| Compound | Symmetry | Case | measured | Method | Result |
|---|---|---|---|---|---|
| HgZn4O5 | C2/c | - | - | r2SCAN | density 6.92 g/cm³; cohesive energy 3.41 eV/atom |
| tetragonal RuTcHfSb | P4/nmm | - | - | r2SCAN+rVV10 | density 12.64 g/cm³; energy above competing phases -18 meV/atom; cohesive energy 6.25 eV/atom; states at Fermi level 0.03 per eV per atom |
| Ti3N2H | P-3m1 | - | - | r2SCAN | density 5.10 g/cm³; energy above competing phases 51 meV/atom; cohesive energy 5.80 eV/atom; states at Fermi level 0.61 per eV per atom |
| orthorhombic ScSeBr | Pmmn | - | - | r2SCAN+rVV10 | density 4.23 g/cm³; energy above competing phases 2 meV/atom; cohesive energy 4.76 eV/atom |
| orthorhombic CsPO3 | Pnma | - | - | r2SCAN+rVV10 | density 3.71 g/cm³; energy above competing phases 19 meV/atom; cohesive energy 5.05 eV/atom |
| orthorhombic Zr2Y | Cmcm | - | - | r2SCAN | density 5.73 g/cm³; cohesive energy 5.09 eV/atom; states at Fermi level 0.871 per eV per atom |
| Au2HgP2 | Cmcm | - | - | r2SCAN | density 10.37 g/cm³; cohesive energy 3.02 eV/atom; states at Fermi level 0.006 per eV per atom |
| HfOCl2 | Immm | - | - | r2SCAN+rVV10 | density 5.12 g/cm³; energy above competing phases 169 meV/atom; cohesive energy 5.67 eV/atom |
| trigonal TaLi2P2 | P-3m1 | - | - | r2SCAN | density 5.52 g/cm³; energy above competing phases 133 meV/atom; cohesive energy 4.30 eV/atom; states at Fermi level 0.38 per eV per atom |
| Cs2TeO3 | P-3 | - | - | r2SCAN+rVV10 | density 4.76 g/cm³; energy above competing phases -114 meV/atom; cohesive energy 3.77 eV/atom |
| monoclinic Au3TeI | P2_1/m | - | - | r2SCAN+rVV10 | density 9.30 g/cm³; energy above competing phases 112 meV/atom; cohesive energy 3.04 eV/atom |
| rocksalt NbC | - | - | density 7.78 g/cm³ (theoretical density), cohesive energy 8.16 eV per atom (NaCl type) | PBE | density 7.72 g/cm³; energy above competing phases 24 meV/atom; cohesive energy 7.97 eV/atom; states at Fermi level 0.37 per eV per atom |
| KY2InTe4 | R-3m | - | - | r2SCAN+rVV10 | density 5.12 g/cm³; energy above competing phases 10 meV/atom; cohesive energy 4.19 eV/atom |
| orthorhombic CaKF3 | Cmcm | - | CaKF3 (Pnma): density 2.67 g/cm³ (single crystal, laser host, lightly Yb-doped) | r2SCAN | density 2.79 g/cm³; energy above competing phases 30 meV/atom; cohesive energy 4.80 eV/atom |
| triclinic Sn2HgBiF4 | P-1 | without spin polarization | - | r2SCAN | density 6.82 g/cm³; cohesive energy 3.33 eV/atom |
| hexagonal Rh4LaSi6 | P-6m2 | - | - | r2SCAN | density 7.13 g/cm³; cohesive energy 5.59 eV/atom; states at Fermi level 0.25 per eV per atom |
| RhPS4 | C2/m | - | - | r2SCAN+D4 | density 3.67 g/cm³; energy above competing phases -3 meV/atom |
| sulvanite-type TaCu3S4 | - | - | - | r2SCAN | density 5.01 g/cm³; energy above competing phases -64 meV/atom; cohesive energy 4.65 eV/atom |
| monoclinic In4Cd5Ag2Se12 | P2_1 | - | - | r2SCAN+rVV10 | density 5.57 g/cm³; energy above competing phases 7 meV/atom; cohesive energy 3.07 eV/atom |
| hexagonal SnCu2Li | P6_3/mmc | - | - | r2SCAN+rVV10 | density 7.10 g/cm³; energy above competing phases 16 meV/atom; cohesive energy 3.53 eV/atom; states at Fermi level 0.21 per eV per atom |
| OsIr7Al8 | Pm-3m | - | - | r2SCAN | density 13.59 g/cm³; energy above competing phases -5 meV/atom; cohesive energy 6.43 eV/atom; states at Fermi level 0.10 per eV per atom |
| cubic CdPo | F-43m | - | density 7.2 g/cm³ (sphalerite) | r2SCAN+rVV10 | density 7.08 g/cm³; energy above competing phases -179 meV/atom; cohesive energy 2.19 eV/atom; states at Fermi level 0.00 per eV per atom |
| Ba2HgTeF4 | P3m1 | - | - | rev-vdW-DF2 | density 5.70 g/cm³; energy above competing phases 117 meV/atom |
| orthorhombic PtGeSe | Pca2_1 | - | density 10.52 g/cm³ (orthorhombic, X-ray density) | r2SCAN | density 10.33 g/cm³; energy above competing phases -187 meV/atom; cohesive energy 4.65 eV/atom |